First-principles data

The ligand transfer F* + GaCl3 → Cl* + GaFCl2, which hands Cl to a top Si atom (originally bonded to 3 O and 1 F) on α-cristobalite SiO2(101) with 4.9 F per nm² (1.63 nm² cell) was studied in transition-state theory on r2SCAN+rVV10 (remark: this method missed its lab check on barriers; a higher saddle may lie on the way; the products lie above the transition state), where its log10(rate/s⁻¹) per free site, from the gas at 1 Torr and 150 °C equals -8.4, its log10(rate/s⁻¹) per free site, from the gas at 1 Torr and 250 °C equals -6.6, its log10(rate/s⁻¹) per free site, from the gas at 1 Torr and 350 °C equals -5.4, its log10 of the first-order rate constant in s⁻¹ for reaction of the adsorbed reactant at 150 °C equals -2.6, its log10 of the first-order rate constant in s⁻¹ for reaction of the adsorbed reactant at 250 °C equals 0.2 and its log10 of the first-order rate constant in s⁻¹ for reaction of the adsorbed reactant at 350 °C equals 2.1.
The etch step (*Ge)(*GeH)2Ge• + COF2(g) → (*Ge)(*GeH)2GeF + COF(g) (the dangling bond taking F from COF2) on (110)-oriented germanium in which every top surface atom carries one H atom (1.36 nm² surface cell) was studied in transition-state theory on HSE06-D3(BJ)//r2SCAN+rVV10 with a ωB97M-V cluster correction (remark: r2SCAN+rVV10 missed its lab check on barriers; semilocal DFT tends to lower or remove radicals' barriers), where its log10(r/s⁻¹) for barrier crossing per vacant site from the gas at 1 Torr and 25 °C equals -22.8, its log10(r/s⁻¹) for barrier crossing per vacant site from the gas at 1 Torr and 250 °C equals -11.7, its log10(r/s⁻¹) for barrier crossing per vacant site from the gas at 1 Torr and 600 °C equals -5.5, its base-10 logarithm of the first-order rate constant in s⁻¹ for reaction of the adsorbed reactant at 25 °C equals -14.6 and its base-10 logarithm of the first-order rate constant in s⁻¹ for reaction of the adsorbed reactant at 250 °C equals -2.8.